DFT results

A (110)-oriented surface of SnBi12O20 (No. 197) (top layer a half-occupied layer of Bi, then 3 O) was studied in DFT-r2SCAN, where its calculated Eg,surf equals 2.66 eV.
Within r2SCAN+U, a (01-12)-oriented surface of ordered Zr0.5Ti0.5F3 (No. 166) (top layer F, then ZrTiF4) is found to have a calculated Eg,surf of 1.02 eV.
A (201)-oriented surface of lanthanum disulphide (LaS2) (No. 62) (top layer S, then S and 2 S) was studied in DFT-r2SCAN, where its calculated Eg,surf equals 0.71 eV.
A (110)-oriented surface of Al3O3N (No. 62) (top layer a half-occupied layer of Al, then Al2O3N and Al) was studied in DFT-r2SCAN, where its calculated Eg,surf equals 4.14 eV.
Within r2SCAN+rVV10, the (10-10) surface of BaMg2Bi2 (P-3m1) (ending in half a plane of Ba over MgBi) is found to have a calculated Eg,surf of 1.06 eV.
Within r2SCAN+rVV10, the (11-2) surface of ThTe2I2 (C2/m) (ending in TeI over Th) is found to have a calculated Eg,surf of 0.99 eV.
A (112)-oriented surface of Cr3NaO8 (No. 12) (top layer O, then O) was studied in r2SCAN+U, where its calculated Eg,surf equals 1.60 eV.
The (010) surface of GaAlO3 (Pna21) (ending in half a plane of O over half a plane of O, Al, Ga2AlO3, O, O, Ga2AlO3, Al and 2 O) was studied in DFT-r2SCAN, where its calculated Eg,surf equals 2.28 eV.
The (110) surface of Zn4P6N12Se (I-43m) (ending in half a plane of P over 2 N) was studied in DFT-r2SCAN, where its calculated Eg,surf equals 1.34 eV.
The (101) surface of Ca3Al2O6 (I4/mmm) (ending in AlO over O) was studied in DFT-r2SCAN, where its calculated Eg,surf equals 3.04 eV.
Within r2SCAN+U, the (110) surface of CrAsO4 (Pnma) (ending in O (out of 3 O) over 2 O (out of 3 O) and O) is found to have a calculated Eg,surf of 1.82 eV.
A (10-10)-oriented surface of HgRb6Se4 (No. 186) (top layer 2 Rb, then Se) was studied in r2SCAN+rVV10, where its calculated Eg,surf equals 1.23 eV.
Within r2SCAN+rVV10, a (100)-oriented surface of ZnCd2Se3 (No. 44) (top layer ZnCd2Se3, then ZnCd2Se3) is found to have a calculated Eg,surf of 1.18 eV.
A (001)-oriented surface of layered perovskite Ta2SrK2O7 (top layer K, then O) was studied in DFT-r2SCAN, where its calculated Eg,surf equals 2.61 eV.
The (010) surface of ZrSe3 (Cmcm) (ending in 2 Se over Zr) was studied in r2SCAN+rVV10, where its calculated Eg,surf equals 0.56 eV.
Within DFT-r2SCAN, the (100) surface of FeAsS (P21/c) (ending in S over Fe) is found to have a calculated Eg,surf of 0.00 eV.